compound & symmetry & case & theory & remark & result \\
\hline
MoC (molybdenum carbide) & P-6m2 & Ag impurity, chemical potentials bounded by the elemental phases or spontaneous vacancy formation, competing compounds not considered & RPBE on r2SCAN geometries & not checked against measurements & Q$_{int}$ (equilibrium, Mo-rich, from the most stable site) 7.96 eV; Q$_{int}$ (equilibrium, C-rich, from the most stable site) 8.33 eV \\
Ta$_4$N$_5$ (tantalum nitride) & I4/m & Ru impurity, chemical potentials bounded by the elemental phases or spontaneous vacancy formation, competing compounds not considered & optB86b-vdW on r2SCAN geometries & not checked against measurements; this route is in doubt & Q$_{int}$ (equilibrium, Ta-rich, from the most stable site) 5.64 eV; Q$_{int}$ (equilibrium, N-rich, from the most stable site) 6.15 eV \\
VN & P-6m2 & dissolved Be, rich limits set by the pure elements or spontaneous vacancies, ignoring other compounds & r2SCAN meta-GGA & not checked against measurements; a structure wasn't relaxed in its final electronic state & Q$_{int}$ (equilibrium, V-rich, from the most stable site) 5.07 eV; Q$_{int}$ (equilibrium, N-rich, from the most stable site) 6.17 eV \\
TaN (tantalum nitride) & P-6m2 & Re impurity, chemical potentials bounded by the elemental phases or spontaneous vacancy formation, competing compounds not considered & optB86b-vdW on r2SCAN geometries & not checked against measurements & Q$_{int}$ (equilibrium, Ta-rich, from the most stable site) 11.53 eV; Q$_{int}$ (equilibrium, N-rich, from the most stable site) 14.19 eV \\
NiSi$_2$ (nickel silicide) & Fm-3m & Be impurity, chemical potentials bounded by the elemental phases or spontaneous vacancy formation, competing compounds not considered & RPBE on r2SCAN geometries & not checked against measurements & Q$_{int}$ (equilibrium, Ni-rich, from the most stable site) 3.99 eV; Q$_{int}$ (equilibrium, Si-rich, from the most stable site) 3.52 eV \\
Ta$_2$N (tantalum nitride) & P-31m & Pt impurity, chemical potentials bounded by the elemental phases or spontaneous vacancy formation, competing compounds not considered & PBEsol on r2SCAN geometries & not checked against measurements & Q$_{int}$ (equilibrium, Ta-rich, from the most stable site) 4.96 eV; Q$_{int}$ (equilibrium, N-rich, from the most stable site) 6.55 eV \\